According to PBE, ordered PtGe₀.₅Si₀.₅(010) (No. 26) (12.2 Å film) has a density of states within about 0.2 eV of the Fermi level of 0.448 states/eV per atom.
According to PBE, ordered Hf₀.₅Ti₀.₅GeSi(110) (No. 22) (6.5 Å film) has a density of states within about 0.2 eV of the Fermi level of 0.470 states/eV per atom.
At the LDA (VWN) level, a slab model of the (111) surface of LuGa₃ (about 10 Å thick, with Al for the outermost Ga) (remark: doubtful) shows a density of states within about 0.2 eV of the Fermi level of 0.436 states/eV per atom.
According to r2SCAN, rutile-type rhodium(IV) oxide has a density of states within about 0.2 eV of the Fermi level of 0.613 states/eV per atom.
At the MS2 level, an ultrathin sheet of 3R-niobium disulphide (3 layers) shows a density of states within about 0.2 eV of the Fermi level of 0.842 states/eV per atom.
At the PBEsol level, AlCu(11-20) (No. 187) (4.1 Å film) shows a density of states within about 0.2 eV of the Fermi level of 0.429 states/eV per atom.
According to LDA, a slab model of the (110) surface of NiFe (about 9 Å thick ({100} on the underlying cubic axes), with Mn for the outermost Fe) has a density of states within about 0.2 eV of the Fermi level of 1.020 states/eV per atom, a spin polarisation near the Fermi level of -12.35 % and a largest spin moment on one atom of 3.705 μB.
At the r2SCAN level, V₂CAs MAX phase(11-20) (4.6 Å film) shows a density of states within about 0.2 eV of the Fermi level of 0.855 states/eV per atom.
According to PBE, WPtPd(100) (No. 44) (4.1 Å film) has a density of states within about 0.2 eV of the Fermi level of 0.971 states/eV per atom.
At the PBE level, the (100) surface of ZrNiSi2 (Pmn21) (9.6 Å film) shows a density of states within about 0.2 eV of the Fermi level of 0.416 states/eV per atom.
In the lab, CoFe (Pm-3m) shows an ordered moment of 2.8 μB (for Fe, ordered alloy, approximate, neutron diffraction and magnetization). According to PBEsol, CsCl-type CoFe has a density of states within about 0.2 eV of the Fermi level of 0.700 states/eV per atom, a mean Fermi velocity of 3.921 10⁵ m/s, a spin polarisation near the Fermi level of -54.62 % and a largest spin moment on one atom of 2.795 μB.
According to r2SCAN, a slab model of the (010) surface of PdNiSi₂ (about 11 Å thick (on the ordered crystal's own axes), with Sn for the outermost Si) has a density of states within about 0.2 eV of the Fermi level of 0.360 states/eV per atom.